1. α-SnSe (space group Pnma): r²SCAN r2SCAN electron-phonon coupling constant λ at a doping of 0.05 holes per atom 0.52, logarithmic average frequency of the Eliashberg function α²F(ω) from r2SCAN with 0.05 doped holes per atom 7.3 meV, T_c (anisotropic, r2SCAN, 0.05 holes/atom) 1.1 K, superconducting critical temperature T_c at a hole concentration of 0.05 per atom in r2SCAN 1.0 K
2. Mg2HgZnSe4 (space group I-42m): HSE HSE06 maximum zone-center phonon frequency without the non-analytical term correction 287 cm^-1, IR intensity of the strongest mode (HSE06) 703 km/mol per formula unit, volume-normalized sum of all IR mode intensities calculated with HSE06 8.89 km/mol per Å³, strongest IR line intensity normalized to the sum of all IR intensities, calculated with HSE06 38 %, position of the strongest IR peak (HSE06) 277 cm^-1
3. MgSc2Te4 (space group C2/m): HSE V/N 29.1 Å^3/atom
4. Ca2PtAg (space group P21/m), (10-1) surface: r²SCAN surface energy 0.73 J/m^2
5. CaMg3(CO3)4 (space group R-3): HSE calculated electronic band gap 7.10 eV
6. Y3SnN2 (space group P63/mmc): the Boltzmann equation for a metal (r²SCAN, scaled by Ziman's formula, with PBEsol's spin-orbit correction) Ziman resistivity ρ_e-ph at T = 77 K (r²SCAN plus SOC correction, if any) 4.90 uOhm cm
7. RbCaAs (space group P4/nmm): HSE calculated electronic band gap 2.11 eV
8. KZnAs(0001) surface (space group P-6m2): r²SCAN+rVV10 (remark: may be polar) surface energy 0.92 J/m^2
9. C36 ZrFe2 (space group P63/mmc): r²SCAN magnetic moment 1.21 μ_B/atom; vs lab value: ZrFe2 (cubic Laves, Fd-3m): saturation moment per atom = 1.04 μB (polycrystal, 4.2 K, saturation magnetization)
10. AuCu3-type ThSn3(111) surface: r²SCAN+rVV10 surface energy 0.79 J/m^2
11. Ca6TiO8 (space group Fm-3m): r²SCAN, from the elastic constants longitudinal elastic wave velocity of the polycrystalline aggregate 8.13 km/s, S-wave velocity V_S of the polycrystalline aggregate 4.85 km/s, Θ_D (elastic) 664 K
12. Al3O3N (space group R-3m): HSE lattice thermal conductivity along the most conductive direction at 300 K from the Boltzmann transport equation with HSE06 44.33 W m⁻¹ K⁻¹
13. La2MnZrO6 (space group P21/c): r²SCAN+U largest atom-resolved magnetic moment 4.25 μ_B, net magnetization 0.00 T, energy by which FM order is favored over the best competing order -2 meV per magnetic atom
14. ZnBe3Se4(11-20) surface (space group R3m): G0W0@r²SCAN, with the vacuum from r²SCAN G₀W₀ ionisation potential (IP) 6.71 eV, E_vac − E_CBM (G_0W_0) 3.00 eV
15. Nd4Rh2Hg5(001) surface (space group P2/m): r²SCAN surface energy 0.71 J/m^2
16. Y3GaTe2 (space group C2/m): HSE E_f -1.30 eV/atom
17. InSnTe (space group R-3m): r²SCAN+rVV10 G 15 GPa, Young modulus 38 GPa
18. InGa7As8 (space group F-43m), temperature: 600, bands: hse06, carriers: holes, doping: 19: perturbation theory (r²SCAN) electronic dielectric constant supplied to AMSET 12.0
19. M-fergusonite LuNbO4: an independent-particle absorption spectrum (r²SCAN, shifted to HSE06's gap) calculated absorption onset relative to the band gap 0.18 eV, birefringence at a wavelength of 589 nm 0.130, refractive index at 589 nm 2.18
20. Er6Ni2Sn (space group Immm): r²SCAN K_0 64 GPa
21. Ca12Be17O29 (space group F-43m): r²SCAN K_0 113 GPa
22. WTeS (space group P-3m1): r²SCAN+D4 E_f -0.42 eV/atom
23. Ti5O (space group C2/m), spin-orbit: if heavy: isotropic Eliashberg theory in r²SCAN superconducting transition temperature from isotropic Eliashberg theory 0.5 K
24. wurtzite-derived Mg2SbN3 (space group Cmc21): Boltzmann equation in r²SCAN directionally averaged lattice thermal conductivity κ_L at 300 K from the r2SCAN phonon BTE 41.67 W m⁻¹ K⁻¹, r2SCAN BTE phonon thermal conductivity κ_ph in the direction of poorest heat conduction at 300 K 38.33 W m⁻¹ K⁻¹, κ_L,max/κ_L,min at 300 K (r2SCAN, BTE) 1.25, mean relative phonon linewidth at 300 K (BTE, r2SCAN) 0.48 %, proportion of κ_L due to wave-like phonon tunnelling at 300 K (Boltzmann equation, r2SCAN) 0.36 %
25. LiMnTiO4 (space group C2/c): r²SCAN, with HSE06's ε∞ wavenumber of the highest vibrational mode at the Brillouin zone center with TO–LO splitting 770 cm^-1
26. Sc5Ir2Ga5 (space group Immm): r²SCAN magnetic moment 0.00 μ_B/atom
27. rosiaite (PbSb2O6), (0001) slab: r²SCAN (remark: may be polar) surface energy 1.51 J/m^2
28. Mg2SnGeP4(110) surface (space group I-4): r²SCAN+rVV10 surface energy 0.92 J/m^2
29. pyrochlore Gd2Zr2O7, gap: HSE06, wavelength: 589, thickness: 500: r²SCAN with independent particles and HSE06's gap, where absorption reaches 1 per μm (remark: by direct transitions alone, 0.67 eV above the indirect gap) photon energy at α = 1 × 10⁴ cm⁻¹ 5.26 eV
30. brownmillerite Sr2Fe2O5 (space group Ima2): r²SCAN+U+rVV10, with HSE06's ε∞ wavenumber of the highest vibrational mode at the Brillouin zone center with TO–LO splitting 722 cm^-1
31. Mn2AlC (space group P63/mmc): r²SCAN highest Γ-point phonon frequency without LO–TO splitting 615 cm^-1
32. Ca4ZnO5 (space group I4): G0W0@r²SCAN (with r²SCAN's spin-orbit coupling added) calculated lowest direct G₀W₀ quasiparticle gap including SOC 5.54 eV, calculated G₀W₀+SOC gap difference E_g(direct) − E_g(fundamental) 0.07 eV